Simulation summary

HfO$_2$ (Pca2$_1$, orthorhombic), N$_\text{O}$, on the O site with 3 Hf neighbours at a mean 2.10 Å, net spin 0 μB at charge +1 and 1 μB at charge 0 / DD-r2SCAN + one-dimensional multiphonon theory with HSE06 coupling (remark: a lower electronic state was found; the carrier changes its orbital on the way; one vibration describes it poorly; such values missed their lab check badly, and real capture can be far faster) / direct multiphonon hole capture cross-section at 300 K, charge state 0: 5.4e-15 cm²
diamond cubic Si (Fd-3m), Au on Si's site next to Bi on Si's site, net spin 3 μB at charge +1 and 2 μB at charge 0, in a metastable form at charge 0 / DD-r2SCAN + one-dimensional multiphonon theory with HSE06 coupling (remark: the spin is unsure; such values missed their lab check badly, and real capture can be far faster) / direct multiphonon hole capture cross-section at 300 K, charge state 0: 2.6e-15 cm²
4H-SiC (P63mc), B on C's site next to Mg on Si's site, on the hexagonal site of Si and the quasi-cubic site of C, net spin 1 μB at charge 0 and 0 μB at charge -1 / HISS + one-dimensional multiphonon theory with HSE06 coupling (remark: one charge is never the lowest (negative U); from an extrapolated curve; near or past the s-wave limit, so it only shows fast capture; such values missed their lab check badly, and real capture can be far faster) / direct multiphonon hole capture cross-section at 300 K, charge state -1: 9.9e-14 cm²
m-ZrO$_2$, Y$_\text{Zr}$, net spin 1 μB at charge 0 and 0 μB at charge -1 / HISS + one-dimensional multiphonon theory with HSE06 coupling (remark: the same atoms are lower as another defect; the host also self-traps holes; from an extrapolated curve; near or past the s-wave limit, so it only shows fast capture; such values missed their lab check badly, and real capture can be far faster) / direct multiphonon hole capture cross-section at 300 K, charge state -1: 1.1e-12 cm²
Ge, Pd$_\text{Ge}$, net spin 0 μB at charge 0 and 1 μB at charge -1 / DD-r2SCAN + one-dimensional multiphonon theory with HSE06 coupling (remark: the spin is unsure; from an extrapolated curve; other routes probably dominate; such values missed their lab check badly, and real capture can be far faster) / direct multiphonon hole capture cross-section at 300 K, charge state -1: 5.2e-19 cm²
bixbyite In$_2$O$_3$ (Ia$\bar{3}$, cubic), O$_\text{i}$-H$_\text{i}$ pair, net spin 1 μB at charge +2 and 0 μB at charge +1, in a metastable form at charge +2 / r2SCAN + one-dimensional multiphonon theory with HSE06 coupling (remark: the pair isn't bound at some charges; one charge would lose its carrier to a band; other routes probably dominate; such values missed their lab check badly, and real capture can be far faster) / direct non-radiative multiphonon capture cross-section for electrons at 300 K, defect initially in charge state +2: 3.1e-18 cm²
zinc-blende GaP (F-43m), Pd on Ga's site, net spin 3 μB at charge 0 and 2 μB at charge -1 / r2SCAN + one-dimensional multiphonon theory with HSE06 coupling (remark: the spin is unsure; from an extrapolated curve; other routes probably dominate; such values missed their lab check badly, and real capture can be far faster) / direct multiphonon hole capture cross-section at 300 K, charge state -1: 1.7e-17 cm²
alpha-quartz SiO2 (P3221), Al on Si's site next to a vacancy of O, net spin 1 μB at charge 0 and 0 μB at charge -1 / HISS + one-dimensional multiphonon theory with HSE06 coupling (remark: one charge is never the lowest (negative U); such values missed their lab check badly, and real capture can be far faster) / direct non-radiative multiphonon capture cross-section for electrons at 300 K, defect initially in charge state 0: 1.3e-19 cm²